crystal & symmetry & system & method & remark & result \\
\hline
NaCl-type InAs & - & - & r2SCAN & - & electronic density of states near the Fermi level (within about 0.4 eV) 0.529 states/eV per atom \\
L12 NbRu₃ & - & lithium on the ruthenium site (LiRu), 1 of 24 replaced & optB88-vdW & - & electronic density of states near the Fermi level (within about 0.4 eV) 1.071 states/eV per atom \\
Zn₃Se₂Te & I4̄m2 & bismuth on the selenium site (BiSe), 1 of 10 replaced & r2SCAN & - & total spin magnetic moment of the cell 0.946 Bohr magnetons; highest spin magnetic moment among all atomic sites 0.216 Bohr magnetons \\
(112̄0)-oriented Mn₃Fe₃Co surface & R3m & 3.6 Å thin film & PBEsol & not the ground state; doubtful & net spin moment 1.86 μ_B/atom \\
(1 1 0)-oriented Nb₅Mo₄Fe surface & P4/mmm & 9.0 Å thin film & r2SCAN & - & net spin moment 0.16 μ_B/atom \\
SrMgAu₂Ge₂ & C2/m & indium on the gold site (InAu), 1 of 8 replaced & HSE03 & - & electronic density of states near the Fermi level (within about 0.4 eV) 0.351 states/eV per atom \\
Ti4InGeN2 & P-6m2 & S substituting for N, 1 in 8 & optB88-vdW & - & electronic density of states near the Fermi level (within about 0.4 eV) 0.625 states/eV per atom \\
(1 0 0)-oriented YZn₂Ga₂ surface & I4/mmm & 6.1 Å thin film & r²SCAN+D3(BJ)-ATM & doubtful: the cells may differ in a second way, such as a distortion that only some of them made, so their differences needn't come from the stated change & surface energy per unit area 1.34 J/m² \\